Simulation summary

The band of the bend of OH bonded to Si (mixed with the Si-O stretch of OH bonded to Si; the 3rd highest in wavenumber of 4 such; one mode per cell) at the reacting site after the step O-H* + Si(nPr)(OMe)3 → O-Si(nPr)(OMe)2* + MeOH on SiO2(101) (α-cristobalite, 4.9 single silanols/nm²) (cell area 1.6 nm²) was studied in r2SCAN+rVV10 (remark: such values missed their lab check in r2SCAN+rVV10; the product may have lower forms), where its harmonic frequency equals 933 cm⁻¹.